Simulation summary

MgHgZnCdTe₄ (Cm), under biaxial strain of -2% in the (010) plane / r2SCAN+D4+SOC / average volume per atom: 32.1 Å^3/atom
Si7Ge9 (P3m1), +2.4% uniaxial strain along [0001] / r2SCAN meta-GGA / mean lateral strain ε_lat: -0.257 %
Cd₃Mg₅S₆Se₂ (P3m1) / DFT (PBEsol) (remark: without LO-TO splitting) / highest optical phonon frequency at Γ: 397 cm-1
Lu3ScB8 (P6/mmm) / OFR2 / average volume per atom: 10.8 Å^3/atom
Pb₄CdTe₅ (R3̄m) / DFT (PBEsol) (remark: doubtful) / mean electronic dielectric constant ε_∞: 28.81 / orientation-averaged phonon thermal conductivity at 300 K: 1.163 W/m-K / κ_lat ⊥ c at 300 K: 1.106 W/m-K / lattice thermal conductivity parallel to c (300 K): 1.278 W/m-K / orientation-averaged phonon thermal conductivity at 300 K for isotopically pure material: 1.165 W/m-K / polarization-averaged long-wavelength refractive index: 5.367
Ca2ZrTiO6 (C2/m) / AM05 (remark: doubtful: it includes the strain energy of another functional's geometry) / formation energy per atom: -3.31 eV per atom
NdTeF (Cmme) / r2SCAN meta-GGA / largest on-site spin moment: 2.803 μB
Ba₂AuAs (R3̄m) / PET-OMat-S (machine-learned potential) / G_VRH: 13.21 GPa / isotropic Young's modulus in the Voigt–Reuss–Hill (VRH) scheme: 33.10 GPa / total energy with respect to the Fm3̄m structure: 23.33 meV atom⁻¹ / polycrystalline Poisson's ratio ν (Hill average): 0.253 / longitudinal wave speed c_L in a polycrystal: 2.630 km s⁻¹ / v_t (polycrystal): 1.513 km s⁻¹
CdHgZn₂S₄ (Amm2) / PET-OMat-S (machine-learned potential) / formation energy per atom: -0.58 eV per atom
β1-Cu₃Al (Fm3̄m), under biaxial strain of +2% in the (111) plane / PBEsol+D3(BJ) / lowest ω_opt(Γ) (< 0 if imaginary): 158.4 cm-1
AlP (P4₂/mnm), under biaxial strain of +1.5% in the (100) plane / HSE06 hybrid DFT / theoretical band-gap energy: 2.36 eV [lab value: unstrained AlP (F-43m): band gap 2.45 eV (300 K, indirect)]
MgGeN₂ (P3m1), -1% uniaxial strain parallel to [0001] / DFT (PBEsol) / strain energy per atom: 1.007 meV atom⁻¹ / uniaxial stress σ (positive in tension): -2.497 GPa